Calculated properties

gaseous NBr⁺, doublet, cation of: nitrogen monobromide; ωB97X-D3(BJ); nitrogen–bromine distance: 1.641 Å
the gas-phase ion-pair formation e⁻ + GeCl(OH)3 → Ge(OH)3⁺ + Cl⁻ + e⁻; B2GP-PLYP-D3(BJ)//ωB97X-D3(BJ) (remark: not checked against measurements); thermodynamic threshold energy at 0 K: 8.23 eV